formula; symmetry; theory; result; experimental value
Ba6As2PCl3; C2/m, No. 12; r²SCAN+rVV10 shifted to the HSE06 gap; "refractive index at long wavelengths 2.36; electronic permittivity 5.56; refractive index at 589 nm 2.70; birefringence at long wavelengths 0.014; birefringence at 589 nm 0.019; onset of direct absorption at 1 per μm 1.77 eV"; -
CsAgTiO3; C2/c, No. 15; r²SCAN shifted to the HSE06 gap; "refractive index at long wavelengths 1.94; electronic permittivity 3.76; refractive index at 589 nm 1.99; birefringence at long wavelengths 0.026; birefringence at 589 nm 0.023; Abbe number 26"; -
RbInCrCl6; C2; r²SCAN+U+rVV10 shifted to the HSE06 gap; "refractive index at long wavelengths 1.68; electronic permittivity 2.83; refractive index at 589 nm 1.71; birefringence at long wavelengths 0.040; birefringence at 589 nm 0.044; Abbe number 37"; -
BaTiO3; C2/c, No. 15; r²SCAN shifted to the HSE06 gap; "refractive index at long wavelengths 1.85; electronic permittivity 3.41; refractive index at 589 nm 1.88; birefringence at long wavelengths 0.117; birefringence at 589 nm 0.126; Abbe number 37"; "BaTiO3 (P4mm): electronic permittivity 5.4; BaTiO3 (phase not stated): refractive index 2.4 (single crystal, at 589 nm, described as isotropic); BaTiO3 (tetragonal, P4mm): size of the birefringence 0.072 (single crystal, at 546.1 nm)"
K2Pb3(CO3)3F2; P63/mmc, No. 194; r²SCAN+rVV10 shifted to the HSE06 gap; "refractive index at long wavelengths 1.84; electronic permittivity 3.40; refractive index at 589 nm 1.88; birefringence at long wavelengths 0.173; birefringence at 589 nm 0.187; Abbe number 30"; -
Cs2YScSe4; P-3m1, No. 164; r²SCAN+rVV10 shifted to the HSE06 gap; "refractive index at long wavelengths 2.32; electronic permittivity 5.37; refractive index at 589 nm 2.47; birefringence at long wavelengths 0.082; birefringence at 589 nm 0.122; onset of direct absorption at 1 per μm 3.22 eV"; -
Cs2TlCa2F7; I4/mmm, No. 139; r²SCAN shifted to the HSE06 gap+SOC; "refractive index at long wavelengths 1.58; electronic permittivity 2.51; refractive index at 589 nm 1.60; birefringence at long wavelengths 0.001; birefringence at 589 nm 0.000; Abbe number 49"; -
AgCdCl3; C2/m, No. 12; r²SCAN+rVV10 shifted to the HSE06 gap; "refractive index at long wavelengths 1.90; electronic permittivity 3.61; refractive index at 589 nm 1.94; birefringence at long wavelengths 0.058; birefringence at 589 nm 0.062; Abbe number 30"; -
Ti(AsO4)F; C2/c, No. 15; r²SCAN shifted to the HSE06 gap; "refractive index at long wavelengths 1.91; electronic permittivity 3.63; refractive index at 589 nm 1.96; birefringence at long wavelengths 0.182; birefringence at 589 nm 0.207; Abbe number 24"; -
KFeCr2O7(O2); P21/m, No. 11; r²SCAN+U shifted to the HSE06 gap; "refractive index at long wavelengths 2.16; electronic permittivity 4.68; refractive index at 589 nm 2.59; birefringence at long wavelengths 0.197; birefringence at 589 nm 0.858; onset of direct absorption at 1 per μm 1.96 eV"; -
C5H9Br4FeN2; P21; r²SCAN+rVV10 shifted to the HSE06 gap; "refractive index at long wavelengths 1.79; electronic permittivity 3.19; refractive index at 589 nm 1.86; birefringence at long wavelengths 0.035; birefringence at 589 nm 0.037; Abbe number 12"; -
Mn2GaCrO6; P1, No. 1; r²SCAN+U shifted to the HSE06 gap; "refractive index at long wavelengths 2.33; electronic permittivity 5.41; refractive index at 589 nm 2.55; birefringence at long wavelengths 0.235; birefringence at 589 nm 0.405; onset of direct absorption at 1 per μm 2.59 eV"; -
TmMgInBr6; P-31c; r²SCAN+rVV10 shifted to the HSE06 gap; "refractive index at long wavelengths 1.94; electronic permittivity 3.76; refractive index at 589 nm 2.01; birefringence at long wavelengths 0.006; birefringence at 589 nm 0.010; Abbe number 18"; -
K5AmO5; C2/m, No. 12; r²SCAN shifted to the HSE06 gap; "refractive index at long wavelengths 1.78; electronic permittivity 3.17; refractive index at 589 nm 1.83; birefringence at long wavelengths 0.056; birefringence at 589 nm 0.045; onset of direct absorption at 1 per μm 3.47 eV"; -
KGdMnSe3; Cmcm, No. 63; r²SCAN+rVV10 shifted to the HSE06 gap; "refractive index at long wavelengths 2.30; electronic permittivity 5.31; refractive index at 589 nm 2.46; birefringence at long wavelengths 0.183; birefringence at 589 nm 0.259; Abbe number 10"; -
C12H10N2O3; P-1, No. 2; r²SCAN+rVV10 shifted to the HSE06 gap; "refractive index at long wavelengths 1.85; electronic permittivity 3.41; refractive index at 589 nm 1.92; birefringence at long wavelengths 0.317; birefringence at 589 nm 0.365; Abbe number 13"; -
LiSr2ScB4O10; P21/c, No. 14; r²SCAN shifted to the HSE06 gap; "refractive index at long wavelengths 1.69; electronic permittivity 2.86; refractive index at 589 nm 1.71; birefringence at long wavelengths 0.074; birefringence at 589 nm 0.077; Abbe number 64"; -
Co3(AsO4)2; P21/c, No. 14; r²SCAN+U shifted to the HSE06 gap; "refractive index at long wavelengths 1.87; electronic permittivity 3.50; refractive index at 589 nm 1.91; birefringence at long wavelengths 0.030; birefringence at 589 nm 0.032; Abbe number 34"; -
NaFe2Cl6; C2; r²SCAN+U+rVV10 shifted to the HSE06 gap; "refractive index at long wavelengths 1.80; electronic permittivity 3.25; refractive index at 589 nm 1.87; birefringence at long wavelengths 0.041; birefringence at 589 nm 0.083; onset of direct absorption at 1 per μm 2.64 eV"; -
SrIrF6; P-1, No. 2; r²SCAN shifted to the HSE06 gap; "refractive index at long wavelengths 1.68; electronic permittivity 2.83; refractive index at 589 nm 1.76; birefringence at long wavelengths 0.095; birefringence at 589 nm 0.149; onset of direct absorption at 1 per μm 2.23 eV"; -
Hf2TeS6; C2/m, No. 12; r²SCAN+rVV10 shifted to the HSE06 gap; "refractive index at long wavelengths 3.09; electronic permittivity 9.52; refractive index at 589 nm 3.77; birefringence at long wavelengths 0.657; birefringence at 589 nm 1.304; onset of direct absorption at 1 per μm 2.23 eV"; -
Cs3Ac2NpTe6; C2/m; r²SCAN+rVV10 shifted to the HSE06 gap; "refractive index at long wavelengths 2.30; electronic permittivity 5.28; refractive index at 589 nm 2.49; birefringence at long wavelengths 0.122; birefringence at 589 nm 0.224; onset of direct absorption at 1 per μm 2.43 eV"; -
LiSc(BH4)4; Ccc2, No. 37; r²SCAN shifted to the HSE06 gap; "refractive index at long wavelengths 1.60; electronic permittivity 2.56; refractive index at 589 nm 1.62; birefringence at long wavelengths 0.024; birefringence at 589 nm 0.025; Abbe number 37"; -
Pa2TeCl8; C2/m; r²SCAN shifted to the HSE06 gap+SOC; "refractive index at long wavelengths 2.07; electronic permittivity 4.29; refractive index at 589 nm 2.35; birefringence at long wavelengths 0.487; birefringence at 589 nm 0.834; onset of direct absorption at 1 per μm 1.69 eV"; -